DFT results

Q: What does r2SCAN+U give for Mn8AgLa7O24 (space group Pm-3m)?
A: The Ag 4d orbital occupancy per atom is 9.9, the centroid of the occupied Ag 4d PDOS (E_F = 0) is -3.16 eV, the La 5d orbital occupancy per atom is 1.1, the centroid of the occupied La 5d PDOS (E_F = 0) is -4.54 eV, the La 4f orbital occupancy per atom is 0.2 and the centroid of the occupied La 4f PDOS (E_F = 0) is -3.51 eV.

Task: estimate the r2SCAN+rVV10 result for InAuK2I6 (space group R3).
Answer: In 5p orbital occupancy per atom 1.7, I 5p orbital occupancy per atom 5.4 and occupied I 5p band centre relative to the VBM -1.64 eV

Q: What does r²SCAN give for Hg2Cu2SF6 (space group Fd-3m)?
A: The Cu 3d orbital occupancy per atom is 9.1, the centroid of the occupied Cu 3d PDOS (E_F = 0) is -2.43 eV, the Hg 5d orbital occupancy per atom is 9.9, the centroid of the occupied Hg 5d PDOS (E_F = 0) is -7.54 eV, the S 3p orbital occupancy per atom is 4.8 and the centroid of the occupied S 3p PDOS (E_F = 0) is -5.79 eV.

Task: estimate the r²SCAN result for Rb2HfP2O8 (space group P-3).
Answer: Rb 4p orbital occupancy per atom 6.0, occupied Rb 4p band centre relative to the VBM -8.56 eV, Hf 5d orbital occupancy per atom 1.7, occupied Hf 5d band centre relative to the VBM -3.93 eV, P 3p orbital occupancy per atom 1.0 and occupied P 3p band centre relative to the VBM -4.71 eV